DFT results

ωB97M-V/C-PCM//B3LYP-D4 with no outer waters gives the substitution step from [RuOF$_{4}$(H$_{2}$O)] + HF to [RuOF$_{4}$(HF)] + H$_{2}$O in water (remark: not checked against measurements, and ωB97M-V/SMD's mean absolute error on binding constants is 8.1 log units) a log K at 25 °C of -9.6. ωB97M-V/SMD//B3LYP-D4 with 12 explicit outer waters plus a DLPNO-CCSD(T) correction found without them predicts that the aqueous equilibrium [WO3(OH)]⁻ + C3H4O4 ⇌ [WO2(C3H2O4)(OH)(H2O)]⁻ (ligand, in any protonation state: malonate) (remark: not checked against measurements, and ωB97M-V/SMD's mean absolute error on binding constants is 1.8 log units) has a log K at 25 °C of 5.8.